We ran LDA on F substituting for O (site 1 of 3) in Sn3GeO8 (Immm) (1 in 16) (remark: doubtful: it includes the strain energy of another functional's geometry) and found that its substitutional energy is 0.31 eV.

When a silicon-for-arsenic substitution (Si_As) (site 2 of 2) in ordered TaAs0.75P0.25 (C2) (1 of 12 replaced) is calculated with GGA-PBEsol (remark: doubtful: it includes the strain energy of another functional's geometry), the substitutional energy is 0.66 eV.

When an aluminum-for-germanium substitution (Al_Ge) in Li2PbGeS4 (I-42m) (1 of 4 replaced) is calculated with AM05, the substitutional energy is -0.39 eV.

When I substituting for Cl (site 4 of 4) in HfTiCl8 (P2) (1 in 24) is calculated with SevenNet-l3i5+D3(BJ) (machine-learned potential), the substitutional energy is 0.96 eV.

We ran GGA-PBEsol on a manganese-for-nickel substitution (Mn_Ni) in NiTi2 (Fm-3m) (1 of 8 replaced) and found that its substitutional energy is 0.09 eV.

We ran SevenNet-l3i5 (machine-learned potential) on a silicon-for-gallium substitution (Si_Ga) in FeGa (Pm-3m) (1 of 16 replaced) and found that its substitutional energy is -0.53 eV.

We ran GGA-PBEsol on a platinum-for-copper substitution (Pt_Cu) (next to 3 Ag and 8 Al) in CoAgCu2Al6 (P3m1) (1 of 6 replaced) and found that its substitutional energy is -2.16 eV.

When Si substituting for P (next to 3 Ag and 6 Ca) in Ca3Ag3P2Bi (P3) (1 in 6) is calculated with PET-OMAD-S (machine-learned potential), the substitutional energy is 1.33 eV.

When a silicon-for-aluminum substitution (Si_Al) in MgInAlO4 (R3m) (1 of 4 replaced) is calculated with MACE-MPA-0 (machine-learned potential), the substitutional energy is 2.21 eV.

We ran GGA-PBEsol on a sulfur-for-nitrogen substitution (S_N) (site 1 of 3) in ordered Ta0.2Nb0.8N (P-6m2) (1 of 20 replaced) and found that its substitutional energy is 2.32 eV.

We ran MACE-MPA-0 (machine-learned potential) on a tungsten-for-titanium substitution (W_Ti) in TiTaC2 (R-3m) (1 of 7 replaced) and found that its substitutional energy is 1.65 eV.

We ran SevenNet-l3i5 (machine-learned potential) on a ruthenium-for-tantalum substitution (Ru_Ta) (site 2 of 2) in TaWN2 (Pmm2) (1 of 6 replaced) and found that its substitutional energy is 3.28 eV.

When As substituting for Te in MgTe (Cmc21) (under +1.5% of biaxial strain in the (10-10) plane, 1 in 16) is calculated with vdW-DF-cx (remark: doubtful: it includes the strain energy of another functional's geometry), the substitutional energy is 2.05 eV.

We ran PBE+D3(BJ) on an arsenic-for-selenium substitution (As_Se) (site 2 of 5) in Na2Ge2Se5 (Cmcm) (1 of 20 replaced) (remark: doubtful: it includes the strain energy of another functional's geometry) and found that its substitutional energy is 1.91 eV.

When Zn substituting for Ga in InGaS2 (R3m) (1 in 7) is calculated with PBE+D3(BJ), the substitutional energy is 0.69 eV.

When an aluminum-for-yttrium substitution (Al_Y) in ordered YSc0.5Ga0.5N2 (R-3m) (1 of 8 replaced) is calculated with GGA-PBEsol, the substitutional energy is 1.62 eV.